Fe2Ir in Cmcm, (001) surface, 4.0 Å film
functional: DFT (r2SCAN)
remark: not the ground state; doubtful: it includes the strain energy of another functional's geometry
surface formation energy: 1.38 J/m²

monoclinic In<sub>2</sub>PAs in Cm, #8, point defect Se<sub>P</sub> (site 1 of 4), on 1 of 8 sublattice sites
functional: DFT-PBEsol
remark: doubtful: it relaxed to a cell whose proportions differ from the given one's by over 8%
calculated gap between the highest occupied and lowest unoccupied levels: 0.000 eV

tetragonal iridium copper oxide (IrCuO<sub>4</sub>) in I4<sub>1</sub>md, #109, (110) slab, film 6.6 angstroms in thickness
functional: DFT (LDA)
density of states within about 0.2 eV of the Fermi energy: 0.707 states/eV per atom

tetragonal MoSiGe in I4mm, #107
functional: DFT (r2SCAN)
density ρ: 7.671 g/cc
mean nearest-neighbour (NN) spacing: 2.614 Å
average bond length from Si to its 10 closest atoms: 2.665 Å

trigonal calcium bismuth oxide (CaBi<sub>2</sub>O<sub>6</sub>) in P-31m, #162, neutral point defect V<sub>Bi</sub>, supercell size: 27 atoms
functional: hybrid DFT (HSE06)
calculated gap between the highest occupied and lowest unoccupied levels: 0.000 eV

monoclinic Ge<sub>2</sub>PtS<sub>2</sub>Te<sub>2</sub> in C2/m, #12, nanosheet, 3-layer slab
functional: HSE06+D3
CBM depth below vacuum: 4.94 eV

LaPtNi2 in C2/m, neutral Ni vacancy, 36-atom cell, from the pure elements
functional: DFT (r2SCAN)
formation energy E<sub>f</sub>: 1.10 eV

monoclinic Ag<sub>2</sub>Rb<sub>2</sub>GeS<sub>4</sub> in C2/c, #15, point defect As<sub>S</sub> (site 2 of 2), on 1 of 16 sublattice sites
functional: DFT (r2SCAN)
net μ<sub>spin</sub> per cell: 1 μ_B
largest on-site spin moment: 0.311 μ_B